* orthorhombic Rb₂KFe₂O₄ [Cmcm]: PBE+U magnetic moment 0.11 μB/atom
* tetragonal ordered SrHf₀.₅Zr₀.₅O₃ [I4/m], +0.8% (001) biaxial strain: DFT (LDA) electron effective mass 0.63 m_e